B3LYP-D4/C-PCM with 12 explicit outer waters gives [Y(C6H5O7)(H2O)5] dissolved in water (dodecahedral, singlet, ligand bound by 1 alcohol OH and 2 carboxyl O, protonated at coordinated alcohol O; ligand, in any protonation state: citrate) a mean bond length from Y to the ligand's carboxyl O of 2.312 Å, a mean bond length from Y to the ligand's alcohol OH of 2.532 Å, a mean bond length from Y to water of 2.410 Å, a number of hydrogen bonds donated to the outer waters of 9 and a number of hydrogen bonds accepted from the outer waters of 7.

B3LYP-D4/C-PCM with 12 explicit outer waters gives [Y(C3H2O4)(H2O)5]⁺(aq) (capped trigonal prismatic, singlet, ligand bound by 2 carboxyl O; ligand, in any protonation state: malonate) a mean bond length from Y to the ligand's carboxyl O of 2.278 Å, a mean bond length from Y to water of 2.382 Å, a number of hydrogen bonds donated to the outer waters of 10 and a number of hydrogen bonds accepted from the outer waters of 6.

B3LYP-D4/C-PCM with 12 explicit outer waters gives Y(C2H3O2)(H2O)6²⁺ (aq) (dodecahedral, singlet, ligand bound by 2 carboxyl O; ligand, in any protonation state: acetate) a mean bond length from Y to the ligand's carboxyl O of 2.424 Å, a mean bond length from Y to water of 2.403 Å, a number of hydrogen bonds donated to the outer waters of 11 and a number of hydrogen bonds accepted from the outer waters of 3.